zinc-blende InAs (space group F-43m), Ti on In's site, charge +1 by DFT-r2SCAN (remark: the host's gap nearly or wholly closes in this functional) => Ti self-force constant (same in all directions) 11.1 eV/Å²
zincblende BAs, Ti_B center, neutral, 1 unpaired electron, Ti relaxed off the site, like an interstitial beside a vacancy by DFT-HSE06 (remark: its small supercell probably lowers the symmetry; rough, as its electronic state depends on the k-points) => Ti self-force constant along the softest principal axis 16.1 eV/Å², intermediate principal on-site spring constant k_mid of titanium 20.1 eV/Å², maximum principal value of the onsite force-constant tensor Φii of the titanium atom 22.8 eV/Å²
4H-SiC (space group P6_3mc), Ti_C center, 4H polytype, hexagonal (h) C site, charge +2, Ti relaxed off the site, like an interstitial beside a vacancy by DFT-r2SCAN => Ti self-force constant along the softest principal axis 20.1 eV/Å², intermediate principal on-site spring constant k_mid of titanium 28.0 eV/Å², maximum principal value of the onsite force-constant tensor Φii of the titanium atom 32.0 eV/Å²
GaP, Ti_Ga center, charge +1 by DFT-r2SCAN => Ti self-force constant (same in all directions) 13.7 eV/Å²
Si, Ti_i center, charge +1, 3 unpaired electrons by DFT-r2SCAN => Ti self-force constant (same in all directions) 12.1 eV/Å²
AlAs, Ti_Al center, charge +1 by DFT-r2SCAN => Ti self-force constant (same in all directions) 12.5 eV/Å²